compound	space group	case	functional	longest distance from Nb to its first shell of neighbours [Å]	strain normal to the (001) plane [%]
NbWGe2Si2	C2/m	+1.6% biaxial strain in the (001) plane	r2SCAN meta-GGA	2.762	-0.886